Compound, Space group, System, Theory, Strain energy E_s [meV atom⁻¹], Mean in-plane stress σ_∥ (positive = tensile) [GPa]
ordered Na0.5Li0.5Ta0.5Nb0.5O3, R3, +1.5% biaxial strain in the (11-20) plane, revPBE, 3.069, 2.584